Relaxed structures from a DFT study of S on C's site next to a vacancy of C in SiC (P63mc)

They can include metastable forms and reference structures, such as a clean host or a free molecule. Learned potentials proposed many of the starting structures, and made any amorphous part.

A periodic cell (C78SSi80), relaxed in HSE06:
159
Lattice="-6.1558 10.6622 0 7.6948 -2.6655 -10.0772 -12.3116 -5.3311 0" pbc="T T T"
Si -4.62 -7.991 -10.069
Si -9.194 -0.013 -10.072
Si -0.005 0.008 -10.076
Si 1.579 2.637 -10.069
Si -7.747 2.658 -10.071
Si 4.619 -2.461 -10.01
Si -4.743 2.712 -9.985
Si -1.519 2.768 -9.982
Si 0.214 5.222 -9.999
C -6.158 -5.339 -8.193
C -3.083 -5.336 -8.193
C -7.696 -2.675 -8.195
C -4.616 -2.663 -8.197
C -1.533 -2.673 -8.198
C 1.55 -2.71 -8.212
C 4.616 -2.679 -8.178
C -9.233 -0.009 -8.182
C -6.17 -0.006 -8.193
C -3.074 0.004 -8.193
C 0.014 -0.021 -8.189
C 3.08 -0.017 -8.193
C 1.551 2.649 -8.179
C -10.779 2.661 -8.184
C -7.717 2.654 -8.177
C -3.081 5.208 -8.235
C -6.16 5.306 -8.196
C 0.018 5.311 -8.161
C -4.675 2.617 -8.104
C -1.496 2.626 -8.11
Si -4.616 -6.218 -7.553
Si -6.157 -3.557 -7.573
Si -3.074 -3.558 -7.577
Si 0.005 -3.582 -7.58
Si -7.693 -0.901 -7.556
Si -4.62 -0.876 -7.581
Si -1.535 -0.895 -7.573
Si 1.545 -0.928 -7.574
Si -3.084 1.775 -7.55
Si 3.084 1.761 -7.555
Si -7.7 4.435 -7.555
Si -3.087 7.01 -7.622
Si 4.614 -0.889 -7.54
Si 0.022 1.745 -7.529
Si -9.242 1.77 -7.544
Si -6.191 1.754 -7.517
Si -4.62 4.411 -7.546
Si -1.551 4.407 -7.543
Si 1.56 4.418 -7.527
Si 0.01 7.1 -7.548
C -7.696 -6.223 -5.66
C -9.234 -3.566 -5.666
C -6.167 -3.555 -5.69
C -3.078 -3.549 -5.688
C -7.7 -0.894 -5.662
C -4.623 -0.862 -5.702
C -1.538 -0.889 -5.677
C 1.541 -0.909 -5.676
C -12.309 1.775 -5.661
C -9.246 1.776 -5.651
C -3.078 1.791 -5.661
C -10.777 4.449 -5.657
C -7.707 4.445 -5.654
C -6.148 7.094 -5.685
C -3.071 7.082 -5.696
C -10.768 -0.898 -5.645
C -6.185 1.772 -5.63
C 0.017 1.76 -5.639
C -4.626 4.436 -5.647
C -1.526 4.439 -5.648
Si -1.523 -2.678 -5.089
Si -4.631 -2.647 -5.122
Si -3.08 0.02 -5.088
Si -4.606 7.976 -5.063
Si -6.159 -5.321 -5.034
Si -10.766 -2.677 -5.026
Si -7.701 -2.673 -5.044
Si -12.308 -0.002 -5.03
Si -9.233 0 -5.028
Si -6.165 -0.002 -5.034
Si 0.007 -0.015 -5.043
Si 3.072 -0.01 -5.042
Si -10.777 2.674 -5.027
Si -7.713 2.671 -5.018
Si -4.63 2.664 -5.038
Si -1.529 2.663 -5.04
Si -9.244 5.347 -5.027
Si -6.159 5.324 -5.039
Si -3.076 5.319 -5.043
Si -1.544 7.987 -5.048
C -4.634 -2.602 -3.28
C -9.249 -5.335 -3.157
C -7.706 -2.67 -3.165
C -3.074 0.032 -3.191
C -13.848 2.676 -3.154
C -3.072 5.333 -3.15
C -12.324 5.361 -3.153
C -7.676 7.989 -3.191
C -4.613 7.987 -3.164
C -10.771 -2.665 -3.142
C -12.304 0.011 -3.145
C -9.236 0.008 -3.145
C -6.164 0.005 -3.145
C -0.002 -0.007 -3.149
C -10.777 2.689 -3.14
C -7.714 2.685 -3.13
C -4.619 2.668 -3.147
C -1.533 2.671 -3.149
C -6.157 5.335 -3.149
C -9.253 5.373 -3.127
Si -3.078 -1.763 -2.796
Si -10.778 -4.443 -2.517
Si -7.717 -4.443 -2.513
Si -12.306 -1.766 -2.519
Si -9.232 -1.773 -2.515
Si -6.168 -1.783 -2.526
Si -13.845 0.9 -2.521
Si -10.769 0.909 -2.514
Si -7.7 0.898 -2.512
Si -4.627 0.892 -2.534
Si -1.532 0.899 -2.536
Si -15.391 3.554 -2.526
Si -12.312 3.593 -2.514
Si -9.25 3.598 -2.496
Si -6.161 3.558 -2.519
Si -3.076 3.558 -2.523
Si -7.694 6.218 -2.515
Si -4.612 6.215 -2.522
Si -10.807 6.345 -2.52
Si -6.143 8.881 -2.535
C -6.14 -1.897 -0.663
C -10.809 -4.439 -0.624
C -12.306 -1.756 -0.626
C -9.247 -1.77 -0.624
C -13.838 0.906 -0.626
C -10.763 0.922 -0.622
C -7.678 0.876 -0.623
C -4.627 0.89 -0.635
C -1.529 0.913 -0.633
C -6.152 3.547 -0.625
C -15.389 3.553 -0.629
C -12.305 3.608 -0.617
C -9.242 3.623 -0.605
C -3.076 3.555 -0.626
C -13.965 6.207 -0.627
C -7.619 6.201 -0.617
C -4.596 6.213 -0.624
S -9.292 8.818 -0.632
C -6.112 8.889 -0.628
Si -10.969 7.1 -0.175
Si -10.776 -2.66 -0.003
Si -7.704 -2.682 -0.019
Si -13.836 -2.634 -0.002
Si -6.139 -0.1 -0.021
Si -15.372 0.005 -0.005
Si -12.298 0.023 -0.006
Si -9.23 0.006 -0.008
Si -13.843 2.689 -0.002
Si -10.768 2.712 0
Si -4.626 2.673 -0.003

A periodic cell (C78SSi80, charge +1, net moment 1 μB), relaxed in HSE06:
159
Lattice="-6.1558 10.6622 0 7.6948 -2.6655 -10.0772 -12.3116 -5.3311 0" pbc="T T T"
Si -6.152 -5.337 -10.073
Si -7.693 -2.657 -10.074
Si 1.536 -2.669 -10.072
Si 4.611 -2.681 -10.071
Si -0.004 0.001 -10.071
Si 3.078 0.001 -10.07
Si -1.581 2.654 -10.058
Si 1.527 2.671 -10.072
Si -3.108 5.298 -10.058
Si -0.009 5.323 -10.07
C -6.154 -5.335 -8.19
C -3.077 -5.327 -8.195
C -4.613 -2.668 -8.194
C -1.536 -2.663 -8.189
C 1.543 -2.662 -8.187
C 4.619 -2.681 -8.188
C -7.675 -2.628 -8.189
C -9.205 0.019 -8.195
C -3.063 -0.024 -8.188
C 0.003 0.003 -8.186
C 3.084 0.011 -8.188
C -6.066 0.077 -8.242
C -10.735 2.665 -8.193
C -7.587 2.707 -8.244
C -1.591 2.657 -8.169
C 1.532 2.676 -8.187
C -3.111 5.285 -8.17
C -0.002 5.324 -8.183
C -6.168 5.357 -8.189
Si -5.689 2.05 -8.128
Si -4.609 -6.219 -7.569
Si -6.15 -3.551 -7.57
Si -3.075 -3.553 -7.565
Si 0.001 -3.54 -7.557
Si -4.606 -0.889 -7.581
Si -1.527 -0.894 -7.557
Si 1.545 -0.882 -7.561
Si 4.618 -0.893 -7.566
Si -7.634 -0.819 -7.589
Si -9.147 1.798 -7.591
Si -0.012 1.778 -7.553
Si 3.086 1.798 -7.567
Si -7.69 4.453 -7.582
Si 1.555 4.456 -7.562
Si -3.087 7.092 -7.557
Si 0.019 7.104 -7.566
Si -3.114 1.726 -7.492
Si -4.681 4.432 -7.494
Si -1.55 4.433 -7.545
C -7.697 -6.219 -5.678
C -9.233 -3.556 -5.677
C -6.152 -3.555 -5.675
C -3.073 -3.551 -5.665
C -10.759 -0.881 -5.668
C -7.69 -0.893 -5.681
C -4.595 -0.913 -5.662
C -1.537 -0.89 -5.66
C 1.534 -0.891 -5.672
C -12.314 1.775 -5.675
C -9.236 1.784 -5.682
S -6.131 1.791 -5.74
C 0.016 1.778 -5.661
C -10.772 4.445 -5.675
C -1.535 4.443 -5.651
C -7.705 4.474 -5.662
C -6.158 7.11 -5.661
C -3.08 7.116 -5.669
C -3.033 1.766 -5.604
C -4.605 4.484 -5.607
Si -6.16 -5.333 -5.059
Si -7.7 -2.681 -5.064
Si 3.071 -0.005 -5.06
Si -10.789 2.667 -5.063
Si -1.542 8.001 -5.059
Si -10.76 -2.661 -5.045
Si -4.608 -2.696 -5.034
Si -1.538 -2.665 -5.031
Si -6.143 -0.223 -4.951
Si -12.301 0.003 -5.042
Si -9.228 0.004 -5.042
Si -3.063 -0.019 -5.006
Si 0.003 -0.002 -5.038
Si -1.492 2.67 -5.014
Si -7.881 2.788 -4.951
Si -9.256 5.354 -5.034
Si -6.165 5.354 -5.007
Si -3.052 5.367 -5.019
Si -4.619 8 -5.04
Si -4.41 2.784 -4.914
C -9.249 -5.334 -3.183
C -10.769 -2.663 -3.159
C -7.695 -2.651 -3.185
C -12.306 0 -3.155
C -9.229 0.002 -3.157
C -0.005 -0.003 -3.153
C -13.86 2.657 -3.182
C -10.76 2.658 -3.183
C -12.324 5.324 -3.178
C -4.622 7.996 -3.154
C -4.623 -2.68 -3.14
C -6.151 -0.014 -3.117
C -3.078 -0.013 -3.128
C -7.704 2.677 -3.117
C -4.599 2.675 -3.092
C -1.53 2.667 -3.131
C -9.249 5.332 -3.14
C -6.167 5.338 -3.129
C -3.075 5.334 -3.137
C -7.702 7.993 -3.142
Si -7.718 -4.432 -2.582
Si -12.313 3.531 -2.581
Si -10.778 -4.442 -2.534
Si -12.301 -1.774 -2.513
Si -9.233 -1.778 -2.527
Si -6.16 -1.805 -2.494
Si -3.085 -1.794 -2.499
Si -13.845 0.89 -2.525
Si -10.772 0.889 -2.526
Si -7.705 0.883 -2.507
Si -4.603 0.878 -2.493
Si -1.534 0.883 -2.507
Si -15.39 3.556 -2.539
Si -9.26 3.564 -2.494
Si -6.157 3.572 -2.494
Si -3.049 3.571 -2.475
Si -10.802 6.202 -2.506
Si -7.712 6.221 -2.499
Si -4.617 6.227 -2.509
Si -6.159 8.883 -2.516
C -12.305 3.491 -0.731
C -13.903 6.257 -0.731
C -10.791 -4.439 -0.645
C -12.311 -1.779 -0.624
C -9.236 -1.773 -0.631
C -6.164 -1.784 -0.612
C -13.853 0.875 -0.639
C -10.77 0.883 -0.63
C -7.695 0.889 -0.622
C -4.62 0.885 -0.612
C -1.547 0.879 -0.617
C -9.244 3.55 -0.612
C -15.383 3.559 -0.646
C -6.16 3.556 -0.613
C -3.074 3.557 -0.601
C -10.838 6.181 -0.588
C -7.725 6.21 -0.607
C -4.623 6.222 -0.619
C -9.256 8.861 -0.607
C -6.162 8.879 -0.622
Si -12.451 5.251 -0.115
Si -10.774 -2.667 -0.009
Si -7.706 -2.671 -0.014
Si -12.312 -0.003 -0.007
Si -9.236 -0.002 -0.001
Si 0 -0.003 -0.005
Si -16.92 2.674 -0.009
Si -13.835 2.653 -0.047
Si -10.783 2.658 -0.013
Si -15.396 5.353 -0.049

A periodic cell (C78SSi80, charge +3, net moment 1 μB), relaxed in HSE06:
159
Lattice="-6.1558 10.6622 0 7.6948 -2.6655 -10.0772 -12.3116 -5.3311 0" pbc="T T T"
Si 3.076 -0.005 -10.076
Si 6.158 -0.007 -10.076
Si -1.552 2.656 -10.073
Si -3.091 5.322 -10.074
C -6.151 -5.332 -8.191
C -3.074 -5.329 -8.196
C -7.687 -2.658 -8.193
C -4.612 -2.665 -8.195
C -1.539 -2.667 -8.192
C 1.541 -2.669 -8.191
C 4.622 -2.667 -8.194
C -9.223 0.005 -8.195
C -6.133 -0.012 -8.248
C -3.096 0.032 -8.187
C 0 0.002 -8.19
C 3.079 0 -8.192
C -10.761 2.668 -8.196
C -7.694 2.69 -8.25
C -1.533 2.681 -8.184
C 1.543 2.67 -8.193
C -6.136 5.297 -8.188
C -3.06 5.324 -8.185
C 0.01 5.334 -8.189
Si -6.05 1.838 -8.087
Si -4.615 -6.219 -7.565
Si -6.153 -3.556 -7.565
Si -3.078 -3.556 -7.564
Si 0.008 -3.544 -7.553
Si -7.691 -0.881 -7.58
Si -4.614 -0.9 -7.573
Si -1.524 -0.889 -7.553
Si 1.543 -0.887 -7.56
Si 4.62 -0.886 -7.564
Si -9.225 1.775 -7.582
Si 0.025 1.772 -7.552
Si 3.083 1.778 -7.566
Si -7.703 4.449 -7.574
Si 1.548 4.446 -7.562
Si -3.07 7.129 -7.554
Si 0.008 7.111 -7.564
Si -2.958 1.754 -7.48
Si -1.512 4.456 -7.544
Si -4.576 4.555 -7.483
S -6.11 1.802 -5.79
C -7.696 -6.218 -5.672
C -9.235 -3.562 -5.674
C -6.153 -3.557 -5.669
C -3.073 -3.553 -5.667
C -10.762 -0.886 -5.669
C -7.702 -0.905 -5.677
C -4.597 -0.916 -5.667
C -1.538 -0.889 -5.666
C 1.534 -0.893 -5.671
C -12.317 1.777 -5.671
C -9.25 1.777 -5.678
C 0.021 1.776 -5.664
C -10.774 4.444 -5.668
C -1.526 4.447 -5.656
C -7.708 4.471 -5.668
C -6.156 7.106 -5.665
C -3.075 7.122 -5.668
C -3.027 1.775 -5.628
C -4.594 4.483 -5.631
Si -6.162 -5.334 -5.052
Si -7.705 -2.697 -5.051
Si 3.072 -0.007 -5.053
Si -10.756 -2.663 -5.042
Si -4.608 -2.704 -5.033
Si -1.538 -2.666 -5.035
Si -6.15 -0.246 -4.964
Si -12.294 0.007 -5.038
Si -9.238 -0.004 -5.034
Si -3.063 -0.026 -5.012
Si 0.006 -0.003 -5.038
Si -10.802 2.67 -5.049
Si -1.471 2.682 -5.013
Si -7.903 2.792 -4.964
Si -9.262 5.356 -5.033
Si -6.17 5.354 -5.013
Si -3.031 5.376 -5.018
Si -4.618 8.001 -5.039
Si -1.538 8.006 -5.05
Si -4.386 2.797 -4.926
C -9.247 -5.335 -3.167
C -10.769 -2.664 -3.157
C -7.696 -2.663 -3.164
C -12.305 -0.002 -3.154
C -9.233 -0.001 -3.152
C -0.007 -0.004 -3.158
C -13.857 2.658 -3.165
C -10.769 2.661 -3.162
C -12.323 5.324 -3.159
C -4.623 7.993 -3.156
C -4.621 -2.679 -3.137
C -6.154 -0.008 -3.137
C -3.078 -0.009 -3.141
C -7.699 2.669 -3.137
C -4.602 2.671 -3.116
C -1.53 2.666 -3.139
C -9.247 5.333 -3.137
C -6.162 5.333 -3.142
C -3.076 5.331 -3.145
C -7.699 7.993 -3.15
Si -7.715 -4.443 -2.564
Si -12.319 3.538 -2.562
Si -10.785 -4.441 -2.54
Si -12.3 -1.775 -2.514
Si -9.236 -1.782 -2.522
Si -6.16 -1.804 -2.5
Si -3.078 -1.79 -2.509
Si -13.844 0.882 -2.531
Si -10.774 0.887 -2.52
Si -7.708 0.879 -2.514
Si -4.603 0.877 -2.505
Si -1.534 0.883 -2.513
Si -15.397 3.55 -2.541
Si -9.257 3.563 -2.499
Si -6.157 3.57 -2.505
Si -3.048 3.567 -2.483
Si -10.797 6.205 -2.508
Si -7.705 6.224 -2.509
Si -4.617 6.225 -2.515
Si -6.159 8.883 -2.521
C -10.805 -4.435 -0.651
C -12.32 3.506 -0.668
C -13.897 6.234 -0.67
C -12.312 -1.78 -0.625
C -9.234 -1.779 -0.623
C -6.161 -1.784 -0.616
C -13.857 0.857 -0.646
C -10.773 0.887 -0.622
C -7.696 0.887 -0.628
C -4.622 0.883 -0.624
C -1.549 0.882 -0.625
C -3.078 3.548 -0.611
C -15.394 3.55 -0.644
C -9.24 3.551 -0.615
C -6.159 3.552 -0.624
C -10.83 6.185 -0.566
C -7.714 6.215 -0.618
C -4.623 6.216 -0.626
C -9.246 8.868 -0.618
C -6.162 8.881 -0.628
Si -13.864 2.617 -0.069
Si -15.441 5.343 -0.071
Si -12.422 5.267 -0.124
Si -10.779 -2.666 -0.01
Si -7.699 -2.666 -0.015
Si -12.312 -0.009 -0.008
Si -9.235 -0.002 -0.006
Si -6.158 0 -0.001
Si -3.083 -0.008 -0.002
Si -0.013 -0.004 -0.01
Si -10.773 2.66 -0.014
Si -7.694 2.662 -0.001
Si -6.163 5.331 -0.003
Si -3.085 5.324 -0.003
Si -7.698 7.993 0
Si -4.624 7.994 -0.013

A periodic cell (C78SSi80, charge +2), relaxed in HSE06:
159
Lattice="-6.1558 10.6622 0 7.6948 -2.6655 -10.0772 -12.3116 -5.3311 0" pbc="T T T"
Si -6.151 -5.336 -10.074
Si 1.536 -2.671 -10.075
Si 4.61 -2.677 -10.076
Si -0.003 0.001 -10.074
Si 3.075 -0.005 -10.073
Si -1.568 2.66 -10.058
Si 1.528 2.668 -10.076
Si -3.097 5.308 -10.06
Si -0.003 5.328 -10.075
C -6.133 -0.009 -8.255
C -7.692 2.69 -8.257
C -6.145 -5.327 -8.191
C -3.062 -5.326 -8.195
C -7.684 -2.655 -8.193
C -4.604 -2.655 -8.194
C -1.531 -2.661 -8.188
C 1.545 -2.671 -8.19
C 4.626 -2.664 -8.191
C -9.218 0.008 -8.198
C -0.001 0.009 -8.188
C 3.079 0.001 -8.191
C -3.11 0.082 -8.18
Si -6.025 1.853 -8.199
C -10.756 2.673 -8.197
C -1.521 2.69 -8.172
C 1.546 2.673 -8.191
C -6.101 5.261 -8.182
C -3.047 5.331 -8.173
C 0.023 5.342 -8.188
Si -4.605 -6.214 -7.567
Si -3.07 -3.55 -7.564
Si 0.021 -3.568 -7.556
Si -6.146 -3.548 -7.567
Si -7.682 -0.873 -7.585
Si -4.61 -0.879 -7.577
Si -1.539 -0.864 -7.556
Si 1.539 -0.889 -7.562
Si 4.623 -0.884 -7.566
Si -9.214 1.78 -7.586
Si 0.017 1.782 -7.551
Si 3.085 1.781 -7.567
Si -7.683 4.442 -7.578
Si 1.555 4.449 -7.563
Si -3.068 7.118 -7.556
Si 0.014 7.116 -7.566
Si -3.04 1.874 -7.469
Si -4.514 4.423 -7.471
Si -1.5 4.464 -7.546
S -6.101 1.807 -5.805
C -7.693 -6.215 -5.676
C -9.231 -3.558 -5.676
C -6.149 -3.552 -5.672
C -3.07 -3.55 -5.667
C -10.757 -0.882 -5.669
C -7.696 -0.898 -5.681
C -4.593 -0.909 -5.666
C -1.539 -0.884 -5.665
C 1.534 -0.892 -5.674
C -12.311 1.78 -5.673
C -9.241 1.779 -5.681
C 0.025 1.78 -5.66
C -10.768 4.447 -5.671
C -7.702 4.472 -5.666
C -1.52 4.452 -5.652
C -6.153 7.105 -5.666
C -3.072 7.123 -5.668
C -3.017 1.782 -5.601
C -4.584 4.488 -5.605
Si -6.158 -5.331 -5.056
Si -7.7 -2.688 -5.057
Si 3.072 -0.006 -5.06
Si -10.792 2.672 -5.055
Si -1.537 8.006 -5.056
Si -10.753 -2.66 -5.042
Si -4.604 -2.698 -5.031
Si -1.535 -2.663 -5.039
Si -6.145 -0.227 -4.967
Si -12.29 0.01 -5.038
Si -9.231 0 -5.036
Si -3.059 -0.013 -5.011
Si 0.006 0 -5.042
Si -1.472 2.683 -5.008
Si -7.885 2.788 -4.967
Si -9.256 5.357 -5.031
Si -6.158 5.352 -5.013
Si -3.032 5.376 -5.015
Si -4.616 8 -5.043
Si -4.388 2.796 -4.91
C -9.25 -5.335 -3.18
C -10.765 -2.66 -3.157
C -7.693 -2.656 -3.176
C -12.3 0.002 -3.152
C -9.229 0.001 -3.152
C -0.007 -0.003 -3.159
C -13.858 2.656 -3.176
C -10.762 2.662 -3.174
C -12.325 5.324 -3.169
C -7.698 7.994 -3.15
C -4.623 7.994 -3.158
C -4.621 -2.682 -3.134
C -6.152 -0.007 -3.135
C -3.078 -0.01 -3.136
C -7.697 2.672 -3.135
C -4.603 2.672 -3.1
C -1.524 2.671 -3.13
C -9.25 5.336 -3.134
C -6.164 5.335 -3.137
C -3.072 5.333 -3.139
Si -7.718 -4.438 -2.578
Si -12.316 3.534 -2.575
Si -10.785 -4.439 -2.544
Si -12.295 -1.772 -2.511
Si -9.229 -1.78 -2.52
Si -6.158 -1.804 -2.499
Si -3.08 -1.792 -2.505
Si -13.842 0.883 -2.532
Si -10.77 0.893 -2.518
Si -7.704 0.882 -2.511
Si -4.603 0.877 -2.499
Si -1.534 0.885 -2.511
Si -15.394 3.552 -2.547
Si -9.256 3.565 -2.498
Si -6.157 3.572 -2.499
Si -3.047 3.569 -2.479
Si -10.808 6.199 -2.491
Si -7.708 6.225 -2.505
Si -4.616 6.226 -2.514
Si -6.159 8.884 -2.523
C -10.811 -4.432 -0.657
C -12.321 3.486 -0.711
C -15.393 3.552 -0.651
C -13.916 6.243 -0.714
C -12.307 -1.776 -0.622
C -9.227 -1.777 -0.62
C -6.16 -1.786 -0.615
C -13.857 0.852 -0.648
C -10.769 0.893 -0.618
C -7.693 0.89 -0.625
C -4.623 0.881 -0.619
C -1.551 0.882 -0.623
C -3.078 3.548 -0.606
C -9.242 3.555 -0.614
C -6.161 3.554 -0.619
C -7.721 6.216 -0.614
C -4.624 6.218 -0.624
C -9.249 8.863 -0.614
C -6.161 8.883 -0.629
C -10.861 6.168 -0.547
Si -13.856 2.613 -0.08
Si -12.493 5.227 -0.089
Si -15.441 5.353 -0.083
Si -10.772 -2.663 -0.009
Si -7.693 -2.681 -0.011
Si -12.307 -0.004 -0.006
Si -9.232 0 0
Si -0.013 -0.002 -0.01
Si -10.784 2.675 -0.009
Si -3.085 5.324 -0.002
Si -4.62 7.997 -0.015

A periodic cell (C78SSi80, charge +1, net moment 1 μB), relaxed in HSE06:
159
Lattice="-6.1558 10.6622 0 7.6948 -2.6655 -10.0772 -12.3116 -5.3311 0" pbc="T T T"
Si -4.621 -7.989 -10.07
Si -9.193 -0.011 -10.074
Si -6.144 0.033 -10.075
Si -3.078 0.044 -10.075
Si 1.585 2.636 -10.073
Si -7.754 2.656 -10.07
Si 4.622 -2.45 -10.007
Si -4.758 2.746 -9.961
Si -1.479 2.717 -10.033
Si 0.219 5.227 -9.998
C -6.158 -5.336 -8.193
C -3.084 -5.336 -8.193
C -7.697 -2.673 -8.195
C -4.616 -2.663 -8.196
C -1.535 -2.671 -8.199
C 1.547 -2.705 -8.211
C 4.617 -2.674 -8.177
C -9.234 -0.009 -8.184
C -6.169 -0.006 -8.19
C -3.076 0.003 -8.193
C 0.01 -0.018 -8.196
C 3.08 -0.014 -8.193
C -1.524 2.641 -8.159
C -10.78 2.662 -8.186
C -7.719 2.653 -8.177
C 1.546 2.652 -8.187
C -3.089 5.216 -8.24
C -6.165 5.308 -8.195
C 0.016 5.313 -8.165
C -4.681 2.617 -8.094
Si -4.618 -6.218 -7.554
Si -6.158 -3.555 -7.571
Si -3.076 -3.558 -7.577
Si 0 -3.578 -7.579
Si -7.694 -0.9 -7.556
Si -4.622 -0.88 -7.577
Si -1.537 -0.895 -7.574
Si 1.545 -0.92 -7.573
Si -3.095 1.771 -7.554
Si 3.083 1.764 -7.557
Si -7.706 4.432 -7.555
Si -1.546 4.411 -7.552
Si -3.086 7.033 -7.614
Si 4.617 -0.882 -7.536
Si -6.198 1.748 -7.513
Si -9.244 1.77 -7.545
Si 0.014 1.751 -7.549
Si -4.637 4.407 -7.532
Si 1.561 4.42 -7.529
Si 0.01 7.104 -7.548
C -7.692 -6.219 -5.652
C -9.236 -3.564 -5.668
C -6.165 -3.554 -5.683
C -3.075 -3.552 -5.686
C -7.699 -0.894 -5.662
C -4.621 -0.87 -5.691
C -1.537 -0.889 -5.68
C 1.542 -0.905 -5.678
C -12.309 1.776 -5.662
C -9.245 1.776 -5.653
C -3.077 1.791 -5.667
C 0.007 1.766 -5.658
C -10.775 4.449 -5.656
C -7.701 4.441 -5.656
C -1.53 4.44 -5.661
C -6.146 7.095 -5.686
C -3.069 7.084 -5.698
C -10.769 -0.897 -5.65
C -6.182 1.767 -5.628
C -4.622 4.439 -5.645
Si -4.627 -2.656 -5.116
Si -1.52 -2.676 -5.092
Si -3.077 0.019 -5.089
Si 0.006 -0.011 -5.05
Si -4.606 7.979 -5.063
Si -6.152 -5.319 -5.031
Si -7.703 -2.671 -5.046
Si -12.308 -0.001 -5.035
Si -9.234 -0.001 -5.031
Si -6.165 -0.006 -5.033
Si 3.072 -0.007 -5.042
Si -10.777 2.672 -5.03
Si -7.71 2.666 -5.022
Si -4.628 2.661 -5.039
Si -1.531 2.665 -5.044
Si 1.542 2.656 -5.034
Si -9.237 5.341 -5.042
Si -6.157 5.325 -5.041
Si -3.074 5.322 -5.041
Si -1.539 7.99 -5.046
C -9.244 -5.333 -3.158
C -7.705 -2.67 -3.163
C -4.623 -2.621 -3.249
C -3.071 0.031 -3.191
C 0 -0.003 -3.155
C -13.842 2.68 -3.151
C -1.533 2.673 -3.154
C -6.148 5.332 -3.152
C -3.067 5.335 -3.152
C -7.669 7.99 -3.194
C -4.608 7.989 -3.167
C -10.774 -2.665 -3.148
C -12.305 0.011 -3.149
C -9.235 0.007 -3.147
C -6.159 -0.005 -3.142
C -10.776 2.687 -3.141
C -7.705 2.676 -3.135
C -4.615 2.666 -3.149
C -12.308 5.366 -3.129
C -9.231 5.358 -3.138
Si -3.065 -1.76 -2.796
Si -10.776 -4.441 -2.52
Si -7.718 -4.439 -2.511
Si -12.306 -1.765 -2.523
Si -9.237 -1.772 -2.521
Si -6.167 -1.79 -2.534
Si -13.841 0.902 -2.52
Si -10.77 0.906 -2.517
Si -7.697 0.89 -2.517
Si -4.623 0.892 -2.535
Si -1.528 0.902 -2.539
Si -15.387 3.556 -2.526
Si -12.306 3.591 -2.506
Si -9.24 3.577 -2.512
Si -6.156 3.554 -2.524
Si -3.073 3.559 -2.525
Si -7.677 6.219 -2.531
Si -4.605 6.217 -2.526
Si -10.76 6.309 -2.548
Si -6.137 8.885 -2.54
C -6.144 -1.902 -0.655
C -10.81 -4.438 -0.626
C -12.307 -1.753 -0.629
C -9.254 -1.765 -0.628
C -13.835 0.915 -0.626
C -10.766 0.925 -0.624
C -7.676 0.866 -0.627
C -4.626 0.891 -0.635
C -1.528 0.916 -0.635
C -6.15 3.547 -0.629
C -15.387 3.555 -0.63
C -12.295 3.636 -0.609
C -9.236 3.603 -0.62
C -3.074 3.559 -0.628
C -13.974 6.213 -0.628
C -7.626 6.207 -0.631
C -4.597 6.216 -0.628
S -9.288 8.823 -0.63
C -6.112 8.89 -0.632
Si -11.085 7.281 -0.061
Si -10.782 -2.66 -0.004
Si -7.735 -2.684 -0.013
Si -13.835 -2.63 -0.003
Si -6.136 -0.084 -0.014
Si -15.37 0.01 -0.004
Si -12.3 0.025 -0.006
Si -9.235 0.008 -0.008
Si -7.688 2.662 -0.003
Si -4.621 2.677 -0.003
